DFT results

When Al at the Si position in 4H-silicon carbide (No. 186) (Wyckoff 2b site, 4-fold coordinated by C, mean neighbour distance 1.89 Å) is calculated with r2SCAN meta-GGA, the unpaired electrons (charge 0) is 1 and the unpaired electrons (charge -1) is 0.0.
We ran r2SCAN meta-GGA on K at the Hf position in m-hafnium oxide and found that its unpaired electrons (charge -1) is 0.0, its unpaired electrons (charge -2) is 1 and its unpaired electrons (charge -3) is 0.0.
We ran r2SCAN meta-GGA on N at the O position in HZO (HfZrO4) (No. 65) (occupying the 4g lattice site, which has 1 hafnium and 2 zirconium nearest neighbours at 2.10 Å on average) and found that its unpaired electrons (charge +5) is 0.0, its unpaired electrons (charge 0) is 1, its unpaired electrons (charge -1) is 0.0 and its local moment on the N atom (charge 0, in its PAW sphere) is 0.53 μB.